- Ba2SrFeO6 (I4/m): DFT (PBEsol) lattice parameter a 5.898 Å, unit-cell edge length c 8.362 Å
- Ba3LaAg4 (P4/mmm): DFT (PBEsol) elastic stiffness coefficient c33 49.17 GPa, elastic stiffness coefficient c44 14.55 GPa, Poisson's ratio ν_H in the Hill approximation 0.310, polycrystalline P-wave velocity 2.772 km s⁻¹, transverse sound velocity v_t of the polycrystalline aggregate 1.455 km s⁻¹, elastic-constant Debye temperature T_D 155.0 K
- SiGe2Sb3Te9 (Cm): N12 density of states within about 0.4 eV of the Fermi energy 0.486 states/eV per atom
- AgPd2AuO4 (P2/m), neutral V(Pd) (4-fold site), 24-atom cell, chemical potentials of the pure elements: HSE06 hybrid DFT (remark: doubtful: it includes the strain energy of another functional's geometry) E_f 3.88 eV
- Au4In2Sb (P21/m), neutral V(In) (6-fold site), supercell size: 28 atoms: DFT (PBEsol) density of states within about 0.4 eV of the Fermi energy 0.382 states/eV per atom
- BaPd2Ag4(1 0 0) slab (I4/mmm), d_slab = 10.5 Å: HSE06 hybrid DFT (remark: doubtful) vacuum work function 3.40 eV
- Sc12TiCu13O26 (R-3): HSE06 hybrid DFT theoretical energy gap between occupied and unoccupied states 2.329 eV, largest atomic spin magnetic moment 0.775 Bohr magnetons
- Mg4Rh2Ag3(0001) slab (P-3m1), d_slab = 8.4 Å: HSE06 hybrid DFT (remark: doubtful: it includes the strain energy of another functional's geometry) γ_surf 1.07 J/m2
- Cd3Hg2ZnSe6 (Pm), Sb(Se) (site 5 of 6), 1-in-12 replacement: LC-ωPBE (remark: doubtful: the run may have ended in a false, metastable or unconverged electronic or spin state) theoretical largest gap near E_F 1.404 eV, theoretical energy gap between occupied and unoccupied states 0.000 eV, net μ_spin per cell 0.000 Bohr magnetons, largest atomic spin magnetic moment 0.001 Bohr magnetons
- HfGe (Fm-3m), As(Ge), 1-in-16 replacement: MACE-MPA-0 (machine-learned potential) substitution energy E_sub -0.87 eV
- AgBr3(11-20) slab (R-3m), d_slab = 12.5 Å: HSEsol ionization energy 6.91 eV
- HfZrN2O (I4mm), neutral V(Zr), supercell size: 25 atoms: r2SCAN+D3(BJ) net μ_spin per cell 4 Bohr magnetons, largest atomic spin magnetic moment 0.608 Bohr magnetons